Computed values

1. C14 Laves phase Na2Ba (P63/mmc), r2SCAN structure: HSE06 + Boltzmann transport with a constant relaxation time (remark: the same calculation in r2SCAN missed its lab check on Hall coefficients for a constant mean free path; a lower, magnetic state may exist) ordinary weak-field Hall coefficient at 295 K (negative if electron-like) (field along a) -4.55 ×10⁻¹⁰ m³/C, ordinary weak-field Hall coefficient at 295 K (negative if electron-like) (field along c) -4.29 ×10⁻¹⁰ m³/C, ordinary weak-field Hall coefficient at 295 K (negative if electron-like) (averaged over directions) -4.47 ×10⁻¹⁰ m³/C
2. MgCu2-type BaPd2, r2SCAN-optimized geometry: r²SCAN + SOC + Boltzmann transport with a constant relaxation time (remark: the same calculation in r2SCAN missed its lab check on Hall coefficients for a constant mean free path; the mean Hall coefficient's sign depends on the scattering that is assumed) ordinary weak-field Hall coefficient at 295 K (negative if electron-like) 16.0 ×10⁻¹⁰ m³/C
3. BaRh2Si2 (P2_1/c), r2SCAN-relaxed structure, b < c < a: r²SCAN + Boltzmann transport with a constant mean free path (remark: this method missed its lab check; the mean Hall coefficient's sign depends on the scattering that is assumed; the bands' parts of the mean Hall coefficient nearly cancel, so unequal scattering could change even its sign; so anisotropic that a polycrystal's value can lie far from the mean) ordinary weak-field Hall coefficient at 295 K (negative if electron-like) (averaged over directions) 0.353 ×10⁻¹⁰ m³/C
4. BaAl2Ge2 (I4/mmm), r2SCAN-optimized geometry: PBEsol + Boltzmann transport with a constant mean free path (remark: the same calculation in r2SCAN missed its lab check) ordinary weak-field Hall coefficient at 295 K (negative if electron-like) (field along a) 8.05 ×10⁻¹⁰ m³/C, ordinary weak-field Hall coefficient at 295 K (negative if electron-like) (field along c) 5.51 ×10⁻¹⁰ m³/C, ordinary weak-field Hall coefficient at 295 K (negative if electron-like) (averaged over directions) 7.21 ×10⁻¹⁰ m³/C
5. Ni3C (R-3c), r2SCAN structure: LAK + Boltzmann transport with a constant relaxation time (remark: the same calculation in r2SCAN missed its lab check on Hall coefficients for a constant mean free path) ordinary weak-field Hall coefficient at 295 K (negative if electron-like) (field along a) -0.851 ×10⁻¹⁰ m³/C, ordinary weak-field Hall coefficient at 295 K (negative if electron-like) (field along c) 1.83 ×10⁻¹⁰ m³/C, ordinary weak-field Hall coefficient at 295 K (negative if electron-like) (averaged over directions) 0.042 ×10⁻¹⁰ m³/C
6. LiAg2Al (Fm-3m), r2SCAN structure: PBEsol + Boltzmann transport with a constant mean free path (remark: the same calculation in r2SCAN missed its lab check) ordinary weak-field Hall coefficient at 295 K (negative if electron-like) 0.596 ×10⁻¹⁰ m³/C
7. orthorhombic YPdAl, crystal structure from r2SCAN, cell edges b, a, c in order of increasing length: LAK + Boltzmann transport with a constant relaxation time (remark: the same calculation in r2SCAN missed its lab check on Hall coefficients for a constant mean free path; a component's sign depends on the scattering that is assumed) ordinary weak-field Hall coefficient at 295 K (negative if electron-like) (field along a) 1.35 ×10⁻¹⁰ m³/C, ordinary weak-field Hall coefficient at 295 K (negative if electron-like) (field along b) -9.61 ×10⁻¹⁰ m³/C, ordinary weak-field Hall coefficient at 295 K (negative if electron-like) (field along c) 4.08 ×10⁻¹⁰ m³/C, ordinary weak-field Hall coefficient at 295 K (negative if electron-like) (averaged over directions) -1.39 ×10⁻¹⁰ m³/C
8. B2 AuCd (Pm-3m), r2SCAN-optimized geometry: r²SCAN + SOC + Boltzmann transport with a constant mean free path (remark: the same calculation in r2SCAN missed its lab check; the lattice has imaginary phonons at 295 K in one or more functionals; the mean Hall coefficient's sign depends on the scattering that is assumed) ordinary weak-field Hall coefficient at 295 K (negative if electron-like) 0.392 ×10⁻¹⁰ m³/C
9. La2H5 (I41/amd), r2SCAN structure: HSE06 + Boltzmann transport with a constant relaxation time (remark: the same calculation in r2SCAN missed its lab check on Hall coefficients for a constant mean free path; the mean Hall coefficient's sign depends on the scattering that is assumed) ordinary weak-field Hall coefficient at 295 K (negative if electron-like) (field along a) -1.52 ×10⁻¹⁰ m³/C, ordinary weak-field Hall coefficient at 295 K (negative if electron-like) (field along c) 27.9 ×10⁻¹⁰ m³/C, ordinary weak-field Hall coefficient at 295 K (negative if electron-like) (averaged over directions) 8.29 ×10⁻¹⁰ m³/C
10. Au3Cd5 (I4/mcm), r2SCAN-optimized geometry: r²SCAN + Boltzmann transport with a constant mean free path (remark: this method missed its lab check) ordinary weak-field Hall coefficient at 295 K (negative if electron-like) (field along a) -4.02 ×10⁻¹⁰ m³/C, ordinary weak-field Hall coefficient at 295 K (negative if electron-like) (field along c) -8.73 ×10⁻¹⁰ m³/C, ordinary weak-field Hall coefficient at 295 K (negative if electron-like) (averaged over directions) -5.59 ×10⁻¹⁰ m³/C
11. YPd2Si2 (I4/mmm), r2SCAN-optimized geometry: HSE06 + Boltzmann transport with a constant mean free path (remark: the same calculation in r2SCAN missed its lab check) ordinary weak-field Hall coefficient at 295 K (negative if electron-like) (field along a) 1.29 ×10⁻¹⁰ m³/C, ordinary weak-field Hall coefficient at 295 K (negative if electron-like) (field along c) -0.946 ×10⁻¹⁰ m³/C, ordinary weak-field Hall coefficient at 295 K (negative if electron-like) (averaged over directions) 0.545 ×10⁻¹⁰ m³/C
12. HfNi4As2 (P4_2/mnm), r2SCAN-optimized geometry: PBEsol + Boltzmann transport with a constant mean free path (remark: the same calculation in r2SCAN missed its lab check) ordinary weak-field Hall coefficient at 295 K (negative if electron-like) (field along a) 0.823 ×10⁻¹⁰ m³/C, ordinary weak-field Hall coefficient at 295 K (negative if electron-like) (field along c) -0.583 ×10⁻¹⁰ m³/C, ordinary weak-field Hall coefficient at 295 K (negative if electron-like) (averaged over directions) 0.354 ×10⁻¹⁰ m³/C
13. ZrNbP (Pnma), crystal structure from r2SCAN, cell edges b, a, c in order of increasing length: PBEsol + Boltzmann transport with a constant relaxation time (remark: the same calculation in r2SCAN missed its lab check on Hall coefficients for a constant mean free path) ordinary weak-field Hall coefficient at 295 K (negative if electron-like) (field along a) -2.68 ×10⁻¹⁰ m³/C, ordinary weak-field Hall coefficient at 295 K (negative if electron-like) (field along b) -6.71 ×10⁻¹⁰ m³/C, ordinary weak-field Hall coefficient at 295 K (negative if electron-like) (field along c) -7.35 ×10⁻¹⁰ m³/C, ordinary weak-field Hall coefficient at 295 K (negative if electron-like) (averaged over directions) -5.58 ×10⁻¹⁰ m³/C
14. Li9Al4 (C2/m), r2SCAN-relaxed structure, b < c < a: HSE06 + Boltzmann transport with a constant mean free path (remark: the same calculation in r2SCAN missed its lab check; a component's sign depends on the scattering that is assumed) ordinary weak-field Hall coefficient at 295 K (negative if electron-like) (averaged over directions) -0.737 ×10⁻¹⁰ m³/C
15. Zr5Sb4 (P6_3/mcm), r2SCAN-optimized geometry: LAK + Boltzmann transport with a constant mean free path (remark: the same calculation in r2SCAN missed its lab check; the mean Hall coefficient's sign depends on the scattering that is assumed; so anisotropic that a polycrystal's value can lie far from the mean) ordinary weak-field Hall coefficient at 295 K (negative if electron-like) (field along a) -6.10 ×10⁻¹⁰ m³/C, ordinary weak-field Hall coefficient at 295 K (negative if electron-like) (field along c) 14.7 ×10⁻¹⁰ m³/C, ordinary weak-field Hall coefficient at 295 K (negative if electron-like) (averaged over directions) 0.843 ×10⁻¹⁰ m³/C
16. Zr5CSb3 (P6_3/mcm), r2SCAN-optimized geometry: PBEsol + Boltzmann transport with a constant mean free path (remark: the same calculation in r2SCAN missed its lab check) ordinary weak-field Hall coefficient at 295 K (negative if electron-like) (field along a) -4.64 ×10⁻¹⁰ m³/C, ordinary weak-field Hall coefficient at 295 K (negative if electron-like) (field along c) -6.64 ×10⁻¹⁰ m³/C, ordinary weak-field Hall coefficient at 295 K (negative if electron-like) (averaged over directions) -5.30 ×10⁻¹⁰ m³/C
17. LuB2C2 (P4/mbm), r2SCAN-optimized geometry: LAK + Boltzmann transport with a constant relaxation time (remark: the same calculation in r2SCAN missed its lab check on Hall coefficients for a constant mean free path) ordinary weak-field Hall coefficient at 295 K (negative if electron-like) (field along a) -2.34 ×10⁻¹⁰ m³/C, ordinary weak-field Hall coefficient at 295 K (negative if electron-like) (field along c) -2.85 ×10⁻¹⁰ m³/C, ordinary weak-field Hall coefficient at 295 K (negative if electron-like) (averaged over directions) -2.51 ×10⁻¹⁰ m³/C
18. Li3Ga2 (R-3m), r2SCAN structure: LAK + Boltzmann transport with a constant mean free path (remark: the same calculation in r2SCAN missed its lab check) ordinary weak-field Hall coefficient at 295 K (negative if electron-like) (field along a) 2.01 ×10⁻¹⁰ m³/C, ordinary weak-field Hall coefficient at 295 K (negative if electron-like) (field along c) 5.52 ×10⁻¹⁰ m³/C, ordinary weak-field Hall coefficient at 295 K (negative if electron-like) (averaged over directions) 3.18 ×10⁻¹⁰ m³/C
19. Ag3Sb (Pmmn), crystal structure from r2SCAN, cell edges a, c, b in order of increasing length: PBEsol + Boltzmann transport with a constant mean free path (remark: the same calculation in r2SCAN missed its lab check; a component's sign depends on the scattering that is assumed) ordinary weak-field Hall coefficient at 295 K (negative if electron-like) (field along a) -6.31 ×10⁻¹⁰ m³/C, ordinary weak-field Hall coefficient at 295 K (negative if electron-like) (field along b) 0.015 ×10⁻¹⁰ m³/C, ordinary weak-field Hall coefficient at 295 K (negative if electron-like) (field along c) -0.230 ×10⁻¹⁰ m³/C, ordinary weak-field Hall coefficient at 295 K (negative if electron-like) (averaged over directions) -2.17 ×10⁻¹⁰ m³/C
20. LaIr3 (R-3m), r2SCAN structure: LAK + Boltzmann transport with a constant mean free path (remark: the same calculation in r2SCAN missed its lab check) ordinary weak-field Hall coefficient at 295 K (negative if electron-like) (field along a) 1.91 ×10⁻¹⁰ m³/C, ordinary weak-field Hall coefficient at 295 K (negative if electron-like) (field along c) 1.77 ×10⁻¹⁰ m³/C, ordinary weak-field Hall coefficient at 295 K (negative if electron-like) (averaged over directions) 1.86 ×10⁻¹⁰ m³/C
21. Pt3Bi2Se2 (I2_13), r2SCAN-optimized geometry: r²SCAN + Boltzmann transport with a constant relaxation time (remark: this method missed its lab check on Hall coefficients for a constant mean free path) ordinary weak-field Hall coefficient at 295 K (negative if electron-like) 8.48 ×10⁻¹⁰ m³/C
22. ZrNi2Al5 (I4/mmm), r2SCAN-optimized geometry: LAK + Boltzmann transport with a constant mean free path (remark: the same calculation in r2SCAN missed its lab check; so anisotropic that a polycrystal's value can lie far from the mean) ordinary weak-field Hall coefficient at 295 K (negative if electron-like) (field along a) 2.84 ×10⁻¹⁰ m³/C, ordinary weak-field Hall coefficient at 295 K (negative if electron-like) (field along c) 1.08 ×10⁻¹⁰ m³/C, ordinary weak-field Hall coefficient at 295 K (negative if electron-like) (averaged over directions) 2.25 ×10⁻¹⁰ m³/C
23. SrPdIn4 (Cmcm), r2SCAN structure, axes a < c < b: HSE06 + Boltzmann transport with a constant relaxation time (remark: the same calculation in r2SCAN missed its lab check on Hall coefficients for a constant mean free path; a component's sign depends on the scattering that is assumed) ordinary weak-field Hall coefficient at 295 K (negative if electron-like) (field along a) -0.423 ×10⁻¹⁰ m³/C, ordinary weak-field Hall coefficient at 295 K (negative if electron-like) (field along b) -0.029 ×10⁻¹⁰ m³/C, ordinary weak-field Hall coefficient at 295 K (negative if electron-like) (field along c) 1.95 ×10⁻¹⁰ m³/C, ordinary weak-field Hall coefficient at 295 K (negative if electron-like) (averaged over directions) 0.499 ×10⁻¹⁰ m³/C
24. SrPt2As2 (P21/c), r2SCAN structure, axes b < c < a: HSE06 + Boltzmann transport with a constant mean free path (remark: the same calculation in r2SCAN missed its lab check; a component's sign depends on the scattering that is assumed; so anisotropic that a polycrystal's value can lie far from the mean) ordinary weak-field Hall coefficient at 295 K (negative if electron-like) (averaged over directions) 0.130 ×10⁻¹⁰ m³/C